Computed values

The band of the O-H stretch of hydrogen-bonded OH bonded to two Al (the lower in wavenumber of 2 such; one mode per cell) at the reacting site before the step O-H* + HfCl4 → O-HfCl3* + HCl on amorphous Al2O3 with 7.2 OH/nm² (lateral cell size 1.1 nm²) was studied in rev-vdW-DF2 (remark: not checked against measurements; one small patch, and a learned potential made the glass; other bonds also changed, which the equation doesn't show), where its surface-normal component of the infrared intensity per cell equals 62 km/mol. gaseous Co(CF3)(CO)4⁺ (doublet, cation of: tetracarbonyl(trifluoromethyl)cobalt) was studied in ωB97X-D3(BJ), where its lowest Hirshfeld spin population among the carbonyl ligands equals 0.00 and its maximum net Hirshfeld spin population (α − β) on one metal-bound CO equals 0.03. the gas-phase oxidative addition Mo(CH2CHCHCH2)2 + CH4 → MoH(CH2CHCHCH2)2(CH3) was studied in ωB97M-V//ωB97X-D3(BJ) (remark: this method missed its lab check on activation energies), where its transition-state enthalpy relative to the separated reactants at 298 K for the triplet pathway equals 105.3 kJ/mol. Within DFT-r2SCAN, interfacial Cr in the Cu(111)/N-TaN(0001) coincidence interface (N-terminated TaN, WC structure type) (1 solute per 0.66 nm², 4:3 surface unit cell match, twist angle 30°, TaN strain -0.6% and -0.6%) (remark: not checked against measurements; an idealized interface, with no sites tried inside the TaN; the two sides sheared, so it depends on the coverage) is found to have a solute binding energy at the most stable site relative to a substitutional site in bulk Cu, negative if bound of -1.31 eV. Within DFT-r2SCAN, InAs (F-43m) with Y on 3.12% of the In sites (5.6×10²⁰ cm⁻³) (periodic array of neutral dopants, at the undoped r2SCAN+rVV10 lattice, no spin-orbit coupling) (remark: not checked against measurements) is found to have a v_doped/v_undoped (conduction band velocity, supercell folding corrected, at the filling level for one electron per dopant) of 0.95, a spectral weight retained by the unfolded CB at the energy that one electron per dopant would fill it to of 89 %, an Y character of the conduction band at the Fermi level corresponding to one electron per dopant of 1.6 % and a pre-doping CB weight on the replaced atom at EF for 1 e⁻ per dopant of 2.0 %. B on Al's site next to Si on Al's site in wurtzite AlN [P63mc] (charge 0, spin 1/2, about C1 symmetry, nucleus: Si with 4 N at 1.69 to 1.80 Å, part of the defect, 3.78 Å from the atom with the most spin) was studied in PBEsol on HSE06 geometries (remark: the isotropic part lacks core polarization), where its ²⁹Si isotropic hyperfine coupling constant equals 0.34 MHz and its ²⁹Si dipolar hyperfine coupling T (A∥ = a_iso + 2T) equals -0.15 MHz. Within r2SCAN+rVV10, the band of the bend of OH bonded to Si (mixed with the motion of the slab's own bonds; Si-O stretch of OH bonded to Si; the lower in wavenumber of 2 such; 2 modes per cell) at the reacting site before the step O-HfCl3* + HCOOH → O-HfCl2(O2CH)* + HCl (earlier: HfCl4 binds at O-H and loses Cl as HCl) on (101) surface of α-cristobalite SiO2 with 4.9 Q³ silanols/nm² (lateral cell size 1.6 nm²) (remark: such values missed their lab check in r2SCAN+rVV10; less sure, as it couples to atoms that were held) is found to have a min. harmonic freq. in the band of 858 cm^-1, a max. harmonic freq. in the band of 875 cm^-1, a harmonic vibrational frequency for an electric field normal to the surface of 874 cm^-1 and a harmonic frequency for in-plane polarization of 861 cm^-1. the reactant complex of the gas-phase ligand exchange Co(acac)2 + BCl3 → Co(acac)Cl + BCl2OC(CH3)(CHC(CH3)(O)) (quartet; acac: acetylacetonate) was studied in ωB97X-D3(BJ), where its molar entropy at 298 K and 1 bar referenced to the isolated reactants equals -149.5 J/(mol K), its net charge of the first reactant fragment from Hirshfeld population analysis equals 0.00 e and its sum of atomic spin populations over the first reactant equals 3.00.